{"formula": "GeSi3Ta8", "sg": "P422, No. 89", "xc": "DFT-HSE06", "atomic volume [Å³/atom]": 16}
{"formula": "sodium molybdenum thallium fluoride NaMoTl2F6", "sg": "Fm-3m, No. 225", "xc": "DFT-PBEsol", "lowest zone-centre optic mode frequency (negative when imaginary) [1/cm]": -36.15}
{"formula": "ε-In2S3", "case": "P = 4 GPa", "xc": "PET-MAD-S 1.6 (machine-learned potential)", "lowest zone-centre optic mode frequency (negative when imaginary) [1/cm]": 66.33}
{"formula": "C4PtSi4Sn", "sg": "P3m1, No. 156", "xc": "DFT-HSE06", "formation energy [eV atom⁻¹]": 0.0}
{"formula": "SeTeZn2", "sg": "I-42d, No. 122", "xc": "PET-OMAD-S (machine-learned potential)", "formation energy [eV atom⁻¹]": -0.5}
{"formula": "YSnSb2", "sg": "P4/mmm", "xc": "AM05", "remark": "doubtful: the cell and its end members may not have kept one structure", "ΔE_mix vs. Fm-3m SnSb and Fm-3m YSb [meV/atom]": 116.1}
{"formula": "Cu2Si", "sg": "Immm", "xc": "vdW-DF-cx", "formation energy [eV atom⁻¹]": 0.0}
{"formula": "Na2BaSnO4", "sg": "I-42m", "xc": "r2SCAN+D3(BJ)", "electron band mass [mₑ]": 0.41}